Calculated properties

[HSE06 on r²SCAN geometries] low-density amorphous InGaZnO₄ (5.24 g/cm³), Ga atom (bonded to 4 O; 3.07 Å from the defect) at interstitial H (charge -1; as a hydroxyl; nearest metals In at 2.6 Å, In at 2.6 Å, Ga at 2.7 Å, Ga at 2.8 Å and In at 2.8 Å) (remark: such values missed their lab check; a learned potential made the glass; metals trap two of the electrons, and in HSE06 such forms are almost never as stable as charge +1): ⁷¹Ga NMR quadrupolar coupling parameter C_Q = 21.7 MHz